Calculated properties

Within HISS, a neutral Co antisite on the Ni site (Co_Ni) (site 1 of 2) in Ni6PtCo in P-6m2 (supercell size: 24 atoms) (remark: doubtful: the cells may be in different spin or electronic states, so their differences needn't come from the stated change) is found to have a density of electronic states g(E) within roughly 0.4 eV on either side of the Fermi level of 0.232 states/eV per atom, a spin polarization near E_F of -18.77 %, a M_tot per cell of 24.55 μ_B and a max. atomic spin moment m_s of 2.407 μ_B. Within r2SCAN meta-GGA, a neutral Ge-on-Ca antisite (8-fold site) in Ca4Ag3Ge in R-3m (32-atom cell) is found to have a density of electronic states g(E) within roughly 0.4 eV on either side of the Fermi level of 0.371 states/eV per atom. Within r²SCAN-L, GaIn4Pt in P4/mmm is found to have a density of electronic states g(E) within roughly 0.4 eV on either side of the Fermi level of 0.345 states/eV per atom. A neutral Ca antisite on the Sr site (Ca_Sr) in Ga2CaSr2Ge2 in Immm (supercell size: 35 atoms) was studied in DFT (PBEsol), where its density of electronic states g(E) within roughly 0.4 eV on either side of the Fermi level equals 0.334 states/eV per atom. Within HSE06 hybrid DFT, ZnPd2Pt5 in Pbam is found to have a density of electronic states g(E) within roughly 0.4 eV on either side of the Fermi level of 0.767 states/eV per atom. A neutral He interstitial in PtAl8 in I4/mmm (27-atom cell) was studied in DFT (PBEsol), where its density of electronic states g(E) within roughly 0.4 eV on either side of the Fermi level equals 0.352 states/eV per atom. Fe2MnScC in P4/mmm was studied in HSE06 hybrid DFT, where its density of electronic states g(E) within roughly 0.4 eV on either side of the Fermi level equals 0.321 states/eV per atom, its spin polarization near E_F equals -31.05 % and its max. atomic spin moment m_s equals 3.592 μ_B. Within r2SCAN meta-GGA, CuNi8Co4 in C2/m is found to have a density of electronic states g(E) within roughly 0.4 eV on either side of the Fermi level of 0.985 states/eV per atom, a spin polarization near E_F of -71.57 % and a max. atomic spin moment m_s of 2.080 μ_B. Within SOGGA, VMn2Al5 in I4/mmm is found to have a density of electronic states g(E) within roughly 0.4 eV on either side of the Fermi level of 0.552 states/eV per atom, a spin polarization near E_F of -25.82 % and a max. atomic spin moment m_s of 2.317 μ_B. A substitutional Ti impurity at the Sc site (Ti_Sc) in CoZrScGe2 in C2/m (x_Ti = 25%) was studied in r2SCAN meta-GGA, where its density of electronic states g(E) within roughly 0.4 eV on either side of the Fermi level equals 0.578 states/eV per atom. A neutral Pt monovacancy (V_Pt) (next to 8 Fe and 4 Ni) in Ni3Pt2Fe3 in P4mm (supercell size: 32 atoms) was studied in BEEF-vdW, where its density of electronic states g(E) within roughly 0.4 eV on either side of the Fermi level equals 1.003 states/eV per atom, its spin polarization near E_F equals -52.20 %, its M_tot per cell equals 43.88 μ_B and its max. atomic spin moment m_s equals 2.939 μ_B. A substitutional Ga impurity at the Sc site (Ga_Sc) in AlB2-type ScB2 (x_Ga = 12.5%) was studied in HSE06 hybrid DFT, where its density of electronic states g(E) within roughly 0.4 eV on either side of the Fermi level equals 0.227 states/eV per atom. Within DFT (PBEsol), a neutral Cu-on-In antisite in La3Pd2CuIn3 in P31m (27-atom cell) is found to have a density of electronic states g(E) within roughly 0.4 eV on either side of the Fermi level of 0.618 states/eV per atom. CuFeCoGe2 in Pmma was studied in LDA (VWN), where its density of electronic states g(E) within roughly 0.4 eV on either side of the Fermi level equals 0.669 states/eV per atom. Within MVS, LaPtSn2 in P21/m is found to have a density of electronic states g(E) within roughly 0.4 eV on either side of the Fermi level of 0.351 states/eV per atom. Zn20Fe2Zr in Fd-3m was studied in HSE06 hybrid DFT, where its density of electronic states g(E) within roughly 0.4 eV on either side of the Fermi level equals 0.251 states/eV per atom. A substitutional In impurity at the Ga site (In_Ga) (next to 6 Ga, 1 Rh, 4 Ru and 3 Sc) in Ga4RhRu2Sc in R-3m (1-in-16 replacement) was studied in HSE06 hybrid DFT, where its density of electronic states g(E) within roughly 0.4 eV on either side of the Fermi level equals 0.259 states/eV per atom. Be at a substitutional site (Be_Al) in Al in I4/mmm (1-in-36 replacement) was studied in LAK, where its density of electronic states g(E) within roughly 0.4 eV on either side of the Fermi level equals 0.320 states/eV per atom. A neutral N monovacancy (V_N) in Sc4CN in P2/m (supercell size: 24 atoms) was studied in r2SCAN meta-GGA, where its density of electronic states g(E) within roughly 0.4 eV on either side of the Fermi level equals 0.781 states/eV per atom. Within DFT (PBEsol), Ru2Pd6Cr in Immm (remark: doubtful) is found to have a density of electronic states g(E) within roughly 0.4 eV on either side of the Fermi level of 1.232 states/eV per atom, a spin polarization near E_F of 16.41 % and a max. atomic spin moment m_s of 2.377 μ_B. Within HSE06 hybrid DFT, a neutral B interstitial (B_i) in Ru5Mo2W in Fmm2 (supercell size: 32 atoms) is found to have a density of electronic states g(E) within roughly 0.4 eV on either side of the Fermi level of 0.550 states/eV per atom. Within DFT (PBEsol), a neutral Pt-on-Pd antisite (site 3 of 4) in Nb2PtPd9 in P4/mmm (24-atom cell) is found to have a density of electronic states g(E) within roughly 0.4 eV on either side of the Fermi level of 0.525 states/eV per atom. A neutral Ru antisite on the Al site (Ru_Al) in AlRhRuSi in F-43m (supercell size: 32 atoms) was studied in SCAN, where its density of electronic states g(E) within roughly 0.4 eV on either side of the Fermi level equals 0.423 states/eV per atom. Within DFT (PBEsol), V2FeBaAg2O8 in P-3m1 is found to have a density of electronic states g(E) within roughly 0.4 eV on either side of the Fermi level of 0.252 states/eV per atom, a spin polarization near E_F of -98.87 % and a max. atomic spin moment m_s of 3.525 μ_B.